Formula	Space group	Theory	Formation energy from the elements [eV atom⁻¹]
Ba2CoWO6	Fm-3m	r2SCAN	-2.62